- a-In-Zn-O (In:Zn = 1:3) containing an H_i defect, S1 (153-atom structural model): HSE06 (relaxed in HSE06) + transition-state theory with r2SCAN prefactors (remark: a learned potential made the glass; the activation energy is too high, to judge by measurements) activation energy of the defect's diffusivity (charge +1, 100 to 400 °C) 1.13 eV, log10 of the diffusivity's Arrhenius prefactor in cm²/s (charge +1, 100 to 400 °C) -1.4
- 4H-SiC (P63mc), Fe on Si's site, 4H polytype, charge -2, spin 2, on the hexagonal site of Si, about Cs symmetry, nucleus: C with 3 Si at 1.82 to 1.83 Å and 1 Fe at 2.04 Å, 2.04 Å from the atom with the most spin: HSE06 (remark: sensitive to the k-mesh) isotropic ¹³C hyperfine coupling a -3.38 MHz, axial ¹³C hyperfine coupling b (A∥ = a + 2b) 1.60 MHz, net spin on the atom (in its Voronoi cell) 0.049 electrons, net s spin on the atom (in its PAW sphere) -0.002 electrons, net p spin on the atom (in its PAW sphere) 0.010 electrons
- lone indium atom on a free-standing one-layer 1T-ZrS2 membrane with one missing S atom in the top face, at the site where it settles coming from above: r2SCAN+rVV10 (remark: the spin state depends on the k-mesh) Hirshfeld moment of In 0.18 μB, net spin moment 1 μB
- WSi2, step along [3-31] on the (110) surface, C11b structure, unreconstructed, one layer high, from the vicinal (3 2 -3) surface with terraces 5.7 Å wide: PBEsol (remark: the same calculation in r2SCAN+rVV10 missed its lab check) step formation energy per period 1164 meV, step formation energy per length 148.5 meV/Å